Computed values

intermetallic BaSr₂Ca₃ (space group P4/mmm)
functional: PBEsol
remark: doubtful
bulk resistivity at room temperature: 87.0 micro-ohm cm